Calculated properties

* In2GaAl3Sb6 (C2, #5): PET-OMat-S+D3(BJ) (machine-learned potential) incompressibility 47 GPa